Computed values

When Li on C's site in 3C-SiC [F-43m] (charge +3, Li relaxed off the site, like an interstitial beside a vacancy, no free-carrier scattering, 1e20 defects/cm³) is calculated with HSE06 (partly with r2SCAN force constants) + T-matrix and Boltzmann transport (remark: the same calculation in r2SCAN missed its lab check on dopants that give free carriers; the defect's scattering is probably a little low; may not be converged in the phonon mesh; from a small supercell, whose images affect the defect strongly), the κ_lat(200 K) is 311 W m-1 K-1, the κ_lat(400 K) is 170 W m-1 K-1 and the κ_lat(600 K) is 122 W m-1 K-1.
We ran r2SCAN + T-matrix and Boltzmann transport on magnesium at the silicon position in zincblende GeSi [F4̄3m, No. 216] (ordered model, charge -2, no free-carrier scattering, 1e20 defects/cm³) (remark: this method missed its lab check on dopants that give free carriers; the change in the bonds probably reaches beyond the atoms calculated; the real, disordered material conducts heat much less well) and found that its κ_lat(200 K) is 69.1 W m-1 K-1, its κ_lat(400 K) is 40.4 W m-1 K-1 and its κ_lat(600 K) is 30.2 W m-1 K-1.
When the magnesium interstitial in diamond (carbon) (neutral, 1e20 defects/cm³) is calculated with PBEsol (partly with r2SCAN force constants) + T-matrix and Boltzmann transport (remark: the same calculation in r2SCAN missed its lab check; from a small supercell, whose images affect the defect strongly), the κ_lat(200 K) is 927 W m-1 K-1, the κ_lat(400 K) is 371 W m-1 K-1 and the κ_lat(600 K) is 314 W m-1 K-1.
When Bi on Al's site in wurtzite AlN [P63mc] (charge +2, no free-carrier scattering, 1e20 defects/cm³, averaged over directions) is calculated with r2SCAN + T-matrix and Boltzmann transport (remark: this method missed its lab check on dopants that give free carriers; the defect's scattering is probably a little low), the κ_lat(200 K) is 129 W m-1 K-1, the κ_lat(400 K) is 88.7 W m-1 K-1 and the κ_lat(600 K) is 66.9 W m-1 K-1.
We ran PBEsol (partly with r2SCAN force constants) + T-matrix and Boltzmann transport on zirconium at the indium position in rhombohedral IGZO (ZnInGaO₄) [R3m, No. 160] (ordered model, charge +1, no free-carrier scattering, 1e20 defects/cm³, averaged over directions) (remark: the same calculation in r2SCAN missed its lab check on dopants that give free carriers; the defect's scattering is probably a little low; the change in the bonds probably reaches beyond the atoms calculated; the real, disordered material conducts heat much less well) and found that its κ_lat(200 K) is 37.8 W m-1 K-1, its κ_lat(400 K) is 15.6 W m-1 K-1 and its κ_lat(600 K) is 9.77 W m-1 K-1.
When the hafnium monovacancy (V_Hf) in monoclinic hafnium dioxide (charge -4, no free-carrier scattering, 1e20 defects/cm³, averaged over directions) is calculated with r2SCAN + T-matrix and Boltzmann transport (remark: this method missed its lab check on dopants that give free carriers; the defect's scattering is probably a little low; the change in the bonds probably reaches beyond the atoms calculated; the host's anharmonic force constants fit less well than usual; a lower structure may have been missed; this charge state may not be the stable one), the κ_lat(200 K) is 11.0 W m-1 K-1, the κ_lat(400 K) is 6.78 W m-1 K-1 and the κ_lat(600 K) is 5.06 W m-1 K-1.
When rhodium at the aluminum position in alpha-aluminium oxide (neutral, 1e20 defects/cm³, averaged over directions) is calculated with r2SCAN + T-matrix and Boltzmann transport (remark: this method missed its lab check), the κ_lat(200 K) is 52.7 W m-1 K-1, the κ_lat(400 K) is 23.0 W m-1 K-1 and the κ_lat(600 K) is 15.4 W m-1 K-1.
When a substitutional oxygen impurity in diamond-cubic germanium [Fd3̄m, No. 227] (charge -1, 1 unpaired electron, O relaxed off the site, like an interstitial beside a vacancy, no free-carrier scattering, 1e20 defects/cm³) is calculated with PBEsol (partly with r2SCAN force constants) + T-matrix and Boltzmann transport (remark: the same calculation in r2SCAN missed its lab check on dopants that give free carriers; leaves out scattering by the defect's spin or reorientation; from a small supercell, whose images affect the defect strongly; the host's gap nearly or wholly closes in this functional; rough, as an atom is too loosely held to be harmonic; the force constants are rough; sensitive to a small gap between the defect's levels), the κ_lat(200 K) is 22.6 W m-1 K-1, the κ_lat(400 K) is 14.6 W m-1 K-1 and the κ_lat(600 K) is 10.9 W m-1 K-1.